Relaxed structures from a DFT study of interstitial Li at the 90° Shockley partial in C (Fd-3m)

They can include metastable forms and reference structures, such as a clean host or a free molecule. Learned potentials proposed many of the starting structures, and made any amorphous part.

The defect in the dipole's cell (C576Li, net moment 1 μB), relaxed in r2SCAN:
577
Lattice="12.3639 -12.4029 0.0097 13.8274 12.4029 -0.0127 0 0 10.0687" pbc="T T T"
C 12.926 -10.568 0.015
C 14.337 -10.036 0.017
C 9.913 -8.524 0.01
C 14.278 -8.492 0.012
C 11.363 -7.993 0.011
C 15.701 -7.959 0.01
C 6.92 -6.464 0.01
C 11.339 -6.441 0.01
C 15.687 -6.433 0.009
C 12.796 -5.926 0.011
C 17.129 -5.925 0.004
C 12.814 -4.381 0.011
C 17.145 -4.406 0.01
C 14.278 -3.875 0.011
C 18.594 -3.919 0.021
C 5.401 -3.85 0.003
C 9.894 -3.843 0.007
C 18.631 -2.389 0.031
C 9.955 -2.289 0.01
C 14.341 -2.334 0.012
C 2.363 -1.815 0.015
C 11.471 -1.791 0.01
C 15.802 -1.841 0.01
C 15.908 -0.291 0.011
C 2.199 -0.246 0.032
C 11.619 -0.244 0.021
C 0.713 0.264 0.014
C 4.98 0.318 0.046
C 13.1 0.26 0.01
C 13.243 1.806 0.01
C 22.38 1.758 0.002
C 4.833 1.894 0.007
C 8.994 1.931 0.019
C 14.73 2.314 0.007
C 19.272 2.26 0.033
C 23.815 2.329 0.001
C 10.426 2.378 0.008
C 19.266 3.821 0.01
C 10.484 3.903 0.006
C 14.81 3.859 0.006
C 11.931 4.396 0.004
C 16.297 4.366 0.005
C 20.761 4.351 0.002
C 11.955 5.926 0.002
C 16.317 5.921 0.002
C 7.638 5.952 -0.002
C 9.08 6.439 0.009
C 13.401 6.44 0
C 17.788 6.441 0.003
C 9.079 7.948 0.02
C 13.385 7.981 -0.003
C 17.768 8.008 -0.003
C 10.507 8.461 -0.005
C 14.823 8.505 -0.003
C 14.761 10.052 -0.004
C 11.865 10.541 -0.012
C 20.084 -1.934 0.107
C 8.771 0.448 0.176
C 20.449 -0.483 0.443
C 7.271 0.459 0.843
C 21.91 -0.454 1.085
C 6.944 1.946 1.14
C 7.66 -3.815 1.234
C 7.672 -2.233 1.204
C 24.752 0.244 1.247
C 8.324 2.477 1.25
C 5.481 4.461 1.232
C 12.597 10.031 1.25
C 10.755 -10.588 1.267
C 12.178 -10.051 1.271
C 12.109 -8.505 1.27
C 16.425 -8.468 1.262
C 9.149 -8.028 1.268
C 13.544 -7.981 1.27
C 9.128 -6.451 1.265
C 13.524 -6.44 1.269
C 17.841 -6.436 1.256
C 19.284 -5.953 1.266
C 6.179 -5.941 1.269
C 10.601 -5.927 1.269
C 14.969 -5.924 1.268
C 19.291 -4.454 1.277
C 10.615 -4.367 1.269
C 14.988 -4.391 1.269
C 6.169 -4.349 1.259
C 20.724 -3.971 1.311
C 12.098 -3.862 1.271
C 16.439 -3.894 1.268
C 20.724 -2.479 1.345
C 16.493 -2.36 1.269
C 3.132 -2.322 1.274
C 12.163 -2.315 1.273
C 22.127 -1.952 1.257
C 17.945 -1.886 1.277
C 4.59 -1.761 1.283
C 13.648 -1.81 1.272
C 9.259 -1.741 1.252
C 13.769 -0.263 1.274
C 18.05 -0.334 1.253
C 4.437 -0.198 1.343
C 9.51 -0.19 1.314
C 15.243 0.239 1.268
C 2.894 0.293 1.304
C 10.965 0.282 1.288
C 19.915 1.704 1.335
C 11.095 1.832 1.272
C 15.422 1.785 1.268
C 2.714 1.856 1.268
C 21.545 2.219 1.265
C 12.558 2.33 1.27
C 16.954 2.284 1.27
C 4.101 2.405 1.26
C 17.022 3.839 1.266
C 21.496 3.817 1.259
C 12.632 3.872 1.265
C 8.345 3.962 1.259
C 18.525 4.338 1.274
C 9.783 4.427 1.263
C 14.099 4.38 1.264
C 9.8 5.937 1.266
C 14.124 5.925 1.261
C 18.532 5.922 1.263
C 11.238 6.44 1.261
C 15.585 6.441 1.26
C 11.228 7.964 1.259
C 15.567 7.994 1.258
C 12.652 8.491 1.256
C 17.021 8.526 1.257
C 14.008 10.566 1.253
C 13.862 12.137 1.254
C 19.556 0.145 1.481
C 7.367 -0.158 2.317
C 22.503 0.194 2.435
C 6.204 2.472 2.436
C 12.929 -10.568 2.53
C 14.338 -10.034 2.534
C 9.907 -8.529 2.525
C 14.277 -8.493 2.529
C 11.361 -7.996 2.527
C 15.7 -7.966 2.526
C 6.918 -6.467 2.526
C 11.338 -6.443 2.527
C 15.686 -6.441 2.526
C 8.391 -5.926 2.52
C 12.797 -5.926 2.527
C 17.122 -5.937 2.52
C 12.816 -4.381 2.528
C 17.135 -4.427 2.526
C 8.394 -4.341 2.512
C 18.575 -3.962 2.53
C 14.281 -3.874 2.528
C 5.432 -3.82 2.523
C 9.888 -3.837 2.527
C 18.591 -2.478 2.542
C 22.832 -2.409 2.522
C 9.938 -2.279 2.533
C 14.345 -2.333 2.528
C 5.391 -2.22 2.515
C 2.355 -1.817 2.527
C 11.463 -1.787 2.537
C 15.81 -1.836 2.526
C 7.018 -1.699 2.452
C 15.926 -0.286 2.517
C 24.045 -0.296 2.477
C 2.193 -0.246 2.537
C 17.39 0.186 2.494
C 0.717 0.264 2.52
C 13.099 0.26 2.542
C 17.648 1.736 2.541
C 13.245 1.807 2.531
C 22.343 1.758 2.497
C 4.808 1.944 2.526
C 8.962 1.88 2.518
C 14.735 2.314 2.527
C 23.802 2.319 2.507
C 10.411 2.355 2.527
C 19.261 3.812 2.549
C 10.475 3.892 2.522
C 14.813 3.86 2.523
C 6.201 3.969 2.473
C 20.756 4.345 2.523
C 11.927 4.389 2.522
C 16.3 4.367 2.523
C 7.631 4.457 2.51
C 11.953 5.922 2.52
C 16.32 5.925 2.519
C 7.638 5.956 2.52
C 9.082 6.436 2.529
C 13.399 6.438 2.518
C 17.795 6.448 2.519
C 9.081 7.94 2.542
C 13.384 7.979 2.515
C 17.779 8.025 2.514
C 10.504 8.465 2.522
C 14.821 8.503 2.514
C 14.757 10.049 2.511
C 11.857 10.544 2.504
C 19.975 -1.951 2.642
C 11.61 -0.243 2.554
C 8.818 0.318 2.555
C 19.248 2.232 2.58
C 5.03 0.447 2.698
C 19.644 -0.464 2.941
C 6.519 0.455 3.377
C 18.137 -0.449 3.629
C 21.955 -0.322 3.725
C 24.74 0.244 3.748
C 6.848 1.935 3.672
C 10.745 -10.591 3.779
C 12.174 -10.054 3.785
C 12.106 -8.507 3.786
C 16.423 -8.462 3.789
C 9.159 -8.011 3.784
C 13.543 -7.983 3.787
C 9.135 -6.445 3.781
C 13.523 -6.441 3.786
C 17.843 -6.436 3.776
C 6.178 -5.943 3.785
C 10.604 -5.923 3.784
C 14.967 -5.927 3.785
C 19.285 -5.947 3.789
C 6.169 -4.353 3.779
C 10.618 -4.366 3.784
C 14.987 -4.396 3.787
C 19.292 -4.445 3.797
C 20.728 -3.961 3.814
C 12.102 -3.861 3.786
C 16.434 -3.902 3.785
C 7.656 -3.817 3.77
C 20.72 -2.456 3.843
C 16.486 -2.378 3.787
C 3.122 -2.331 3.78
C 12.17 -2.316 3.789
C 7.664 -2.231 3.752
C 17.921 -1.931 3.775
C 22.097 -1.897 3.771
C 4.559 -1.763 3.778
C 13.659 -1.808 3.787
C 9.22 -1.741 3.811
C 13.791 -0.263 3.791
C 4.288 -0.192 3.84
C 15.279 0.241 3.781
C 2.844 0.287 3.805
C 10.914 0.289 3.823
C 20.129 1.721 3.848
C 11.086 1.832 3.792
C 15.434 1.787 3.785
C 2.709 1.86 3.786
C 12.557 2.328 3.786
C 16.956 2.286 3.784
C 21.587 2.289 3.785
C 4.1 2.421 3.787
C 8.288 2.396 3.76
C 17.023 3.84 3.783
C 21.525 3.845 3.778
C 8.327 3.925 3.768
C 12.632 3.871 3.782
C 18.522 4.347 3.791
C 9.774 4.408 3.779
C 14.1 4.379 3.78
C 5.484 4.458 3.753
C 9.794 5.925 3.782
C 14.124 5.924 3.777
C 18.53 5.925 3.78
C 11.236 6.432 3.777
C 15.585 6.439 3.777
C 11.227 7.957 3.774
C 15.565 7.991 3.773
C 12.652 8.49 3.771
C 17.017 8.522 3.772
C 12.597 10.034 3.765
C 14.01 10.566 3.767
C 13.864 12.137 3.757
C 9.363 -0.194 3.861
C 20.504 0.172 3.967
C 6.427 -0.177 4.831
C 12.927 -10.568 5.048
C 9.912 -8.525 5.044
C 14.278 -8.491 5.047
C 11.363 -7.993 5.045
C 15.701 -7.958 5.044
C 6.919 -6.465 5.045
C 11.339 -6.44 5.044
C 15.688 -6.432 5.044
C 8.393 -5.929 5.037
C 12.798 -5.924 5.045
C 17.129 -5.925 5.039
C 8.399 -4.35 5.028
C 12.817 -4.379 5.045
C 17.147 -4.406 5.045
C 14.284 -3.871 5.045
C 5.401 -3.85 5.037
C 9.894 -3.844 5.041
C 22.833 -2.422 5.026
C 5.343 -2.292 5.028
C 9.956 -2.289 5.044
C 14.351 -2.329 5.045
C 2.363 -1.815 5.048
C 11.472 -1.79 5.045
C 15.825 -1.832 5.041
C 6.795 -1.724 4.963
C 15.986 -0.29 5.014
C 24.095 -0.289 5.006
C 17.541 0.193 4.985
C 22.648 0.187 4.969
C 0.713 0.264 5.046
C 13.106 0.259 5.043
C 17.691 1.737 5.018
C 13.247 1.806 5.044
C 22.374 1.758 5.033
C 4.833 1.894 5.042
C 14.739 2.313 5.041
C 23.812 2.328 5.033
C 10.426 2.378 5.043
C 6.206 2.453 4.969
C 19.266 3.812 5.046
C 10.484 3.902 5.041
C 14.814 3.858 5.04
C 6.197 3.959 5.002
C 20.757 4.348 5.037
C 7.63 4.447 5.025
C 11.931 4.396 5.039
C 16.3 4.363 5.04
C 11.955 5.926 5.037
C 16.318 5.92 5.037
C 7.637 5.95 5.033
C 9.081 6.434 5.042
C 13.401 6.44 5.035
C 17.788 6.441 5.037
C 13.385 7.981 5.031
C 17.768 8.008 5.032
C 10.506 8.46 5.027
C 14.823 8.505 5.031
C 14.76 10.052 5.03
C 11.862 10.541 5.018
C 14.337 -10.035 5.05
C 18.594 -3.921 5.055
C 18.633 -2.393 5.065
C 20.081 -1.938 5.135
C 2.199 -0.246 5.065
C 11.621 -0.244 5.055
C 4.98 0.318 5.08
C 8.994 1.931 5.054
C 19.258 2.228 5.061
C 9.08 7.94 5.051
C 8.77 0.448 5.21
C 20.405 -0.453 5.391
C 7.271 0.459 5.878
C 21.912 -0.45 6.114
C 7.672 -2.233 6.239
C 6.944 1.946 6.175
C 10.757 -10.587 6.298
C 12.18 -10.051 6.304
C 12.11 -8.504 6.303
C 16.425 -8.467 6.297
C 9.15 -8.027 6.301
C 13.545 -7.98 6.304
C 9.129 -6.451 6.299
C 13.525 -6.438 6.303
C 17.842 -6.434 6.291
C 6.179 -5.941 6.303
C 10.602 -5.926 6.302
C 14.971 -5.922 6.302
C 19.284 -5.949 6.302
C 10.616 -4.366 6.302
C 14.992 -4.388 6.303
C 19.292 -4.448 6.313
C 6.169 -4.349 6.293
C 20.729 -3.975 6.334
C 12.1 -3.86 6.304
C 16.445 -3.887 6.303
C 7.66 -3.815 6.268
C 16.506 -2.35 6.304
C 3.132 -2.322 6.308
C 12.167 -2.314 6.306
C 17.962 -1.868 6.313
C 22.126 -1.947 6.283
C 4.59 -1.761 6.317
C 13.656 -1.808 6.302
C 9.259 -1.74 6.285
C 13.787 -0.263 6.294
C 18.105 -0.317 6.292
C 9.511 -0.19 6.348
C 15.281 0.241 6.281
C 24.754 0.244 6.273
C 2.894 0.293 6.337
C 10.966 0.282 6.32
C 19.911 1.695 6.348
C 11.096 1.832 6.305
C 15.44 1.783 6.294
C 2.714 1.857 6.303
C 21.544 2.215 6.295
C 12.56 2.33 6.302
C 16.974 2.275 6.297
C 4.101 2.406 6.294
C 8.324 2.477 6.284
C 17.029 3.833 6.296
C 21.497 3.816 6.291
C 12.633 3.872 6.298
C 8.345 3.963 6.294
C 18.528 4.337 6.305
C 9.783 4.427 6.298
C 14.1 4.38 6.297
C 5.481 4.463 6.267
C 9.8 5.937 6.301
C 14.125 5.924 6.294
C 18.533 5.922 6.297
C 11.238 6.44 6.295
C 15.586 6.44 6.294
C 11.228 7.965 6.292
C 15.567 7.994 6.291
C 12.652 8.491 6.288
C 17.021 8.526 6.292
C 12.597 10.032 6.281
C 14.008 10.566 6.285
C 13.862 12.138 6.283
C 20.734 -2.492 6.361
C 4.437 -0.198 6.377
C 19.577 0.156 6.459
C 7.368 -0.158 7.352
C 8.394 -4.341 7.546
C 5.391 -2.22 7.549
C 7.018 -1.699 7.486
C 15.927 -0.28 7.54
C 24.06 -0.293 7.506
C 17.398 0.188 7.546
C 22.542 0.195 7.465
C 22.361 1.76 7.524
C 23.81 2.322 7.538
C 6.204 2.473 7.471
C 6.201 3.97 7.508
C 7.631 4.458 7.544
C 13.384 7.98 7.548
C 17.779 8.025 7.548
C 14.821 8.503 7.548
C 14.757 10.05 7.545
C 11.861 10.545 7.535
C 12.929 -10.568 7.563
C 14.339 -10.033 7.568
C 9.911 -8.527 7.558
C 14.278 -8.492 7.563
C 11.363 -7.994 7.56
C 15.702 -7.964 7.56
C 6.919 -6.466 7.56
C 11.339 -6.442 7.56
C 15.688 -6.437 7.56
C 8.392 -5.925 7.554
C 12.798 -5.925 7.561
C 17.125 -5.931 7.555
C 12.817 -4.38 7.561
C 17.14 -4.417 7.562
C 14.282 -3.872 7.561
C 18.58 -3.938 7.568
C 5.432 -3.82 7.557
C 9.889 -3.837 7.561
C 18.608 -2.437 7.579
C 22.836 -2.407 7.553
C 9.94 -2.278 7.566
C 14.349 -2.331 7.56
C 20.025 -1.941 7.638
C 2.354 -1.817 7.561
C 11.465 -1.787 7.569
C 15.814 -1.832 7.558
C 2.193 -0.246 7.571
C 11.614 -0.243 7.583
C 0.717 0.264 7.553
C 8.818 0.318 7.589
C 13.106 0.261 7.567
C 17.651 1.735 7.58
C 13.248 1.806 7.559
C 4.808 1.944 7.56
C 8.963 1.88 7.552
C 19.259 2.234 7.598
C 14.738 2.312 7.554
C 10.412 2.355 7.56
C 19.264 3.813 7.578
C 10.475 3.892 7.557
C 14.814 3.859 7.554
C 20.759 4.347 7.555
C 11.928 4.389 7.556
C 16.301 4.365 7.554
C 11.953 5.923 7.553
C 16.32 5.924 7.552
C 7.638 5.959 7.555
C 9.083 6.439 7.564
C 13.399 6.438 7.552
C 17.796 6.448 7.553
C 9.082 7.944 7.574
C 10.505 8.467 7.554
C 5.029 0.447 7.732
C 19.939 -0.475 7.759
C 6.519 0.455 8.411
C 6.848 1.935 8.706
C 10.749 -10.59 8.813
C 12.176 -10.053 8.82
C 12.107 -8.506 8.82
C 16.423 -8.461 8.823
C 9.163 -8.008 8.818
C 13.543 -7.982 8.821
C 9.137 -6.443 8.815
C 13.522 -6.442 8.82
C 17.844 -6.433 8.81
C 6.178 -5.942 8.818
C 10.605 -5.922 8.818
C 14.966 -5.928 8.819
C 19.286 -5.941 8.822
C 6.169 -4.352 8.813
C 10.619 -4.366 8.818
C 14.984 -4.399 8.821
C 19.294 -4.434 8.831
C 12.101 -3.861 8.82
C 16.428 -3.904 8.82
C 20.731 -3.95 8.848
C 7.656 -3.816 8.804
C 16.48 -2.388 8.823
C 3.122 -2.331 8.814
C 12.169 -2.316 8.822
C 7.664 -2.23 8.786
C 17.915 -1.907 8.824
C 22.115 -1.897 8.808
C 4.558 -1.763 8.813
C 13.656 -1.809 8.819
C 9.221 -1.741 8.845
C 17.934 -0.442 8.771
C 13.783 -0.262 8.82
C 22.016 -0.32 8.769
C 15.257 0.242 8.811
C 24.748 0.245 8.785
C 2.843 0.287 8.84
C 20.173 1.743 8.828
C 11.087 1.832 8.824
C 15.421 1.788 8.816
C 2.709 1.86 8.82
C 12.558 2.328 8.818
C 16.94 2.291 8.815
C 21.609 2.296 8.811
C 4.1 2.421 8.821
C 8.289 2.396 8.794
C 17.018 3.843 8.816
C 8.328 3.926 8.802
C 12.632 3.871 8.815
C 21.534 3.851 8.81
C 18.521 4.346 8.821
C 9.774 4.409 8.813
C 14.099 4.378 8.813
C 5.484 4.46 8.787
C 9.794 5.928 8.817
C 14.124 5.923 8.811
C 18.53 5.925 8.814
C 11.236 6.433 8.811
C 15.585 6.439 8.81
C 11.228 7.958 8.808
C 15.565 7.991 8.807
C 12.652 8.49 8.806
C 17.017 8.522 8.806
C 12.599 10.034 8.8
C 14.011 10.567 8.802
C 13.867 12.138 8.793
C 20.732 -2.442 8.873
C 4.288 -0.191 8.874
C 9.364 -0.194 8.894
C 20.604 0.162 8.868
C 10.916 0.289 8.855
Li 19.094 0.479 9.716
C 6.427 -0.177 9.865
C 6.795 -1.724 9.997
C 24.105 -0.289 10.05
C 17.367 0.166 10.048
C 22.666 0.189 10.017
C 6.206 2.453 10.002
C 6.197 3.959 10.036
C 8.394 -5.928 10.071
C 8.399 -4.35 10.062
C 22.838 -2.425 10.065
C 5.342 -2.293 10.062
C 17.619 1.747 10.064
C 7.63 4.448 10.058
